Task: estimate the WC result for a neutral N vacancy (next to 2 Si) in Hf₃Si₃N₈ (No. 146) (28 atoms per supercell).
Answer: net spin magnetization integrated over the cell 1 μB and highest spin moment of any atom 0.101 μB

Q: What does DFT-PBE give for calcium diantimonide(010) (No. 11) (6.4 Å thin film)?
A: The average nearest-neighbor distance ⟨d_NN⟩ is 3.091 Å, the film thickness measured between the outermost atomic centers is 4.569 Å and the min. internuclear distance is 2.855 Å.

Q: What does PET-OMat-S+D3(BJ) (machine-learned potential) give for CdCaAsI (No. 25)?
A: The volume is 37.5 A^3/atom.

Task: estimate the rVV10 result for a Sb substitutional on Nb in MoNbSe₂Te₂ (No. 187) (1-in-4 replacement) (remark: doubtful).
Answer: density of electronic states g(E) within roughly 0.4 eV on either side of the Fermi level 0.357 states/eV per atom